Calculated properties

InAl6P6As [R3m]
functional: HLE16
conduction-band effective mass: 0.46 m₀

SrMgNI [P-3m1]
functional: r²SCAN
conduction-band effective mass: 0.23 m₀

Ba2ZrTiN4 [P4mm]
functional: LAK
conduction-band effective mass: 0.38 m₀

BiAlO2S [P4mm]
functional: PBEsol
conduction-band effective mass: 0.40 m₀